Calculated properties

crystal  functional  result
1T-TaS2/ML Sb2Te3 contact  r2SCAN+rVV10  W_ad (unrelaxed) 0.296 J m⁻²; interlayer distance 3.306 Å; work function Φ of the contact 5.204 eV; vacuum level change (sheet-covered minus bare surface) -0.323 eV
La5Si3 on Si (001), with Pd segregated at the interface  r2SCAN  γ_int -0.21 J m⁻²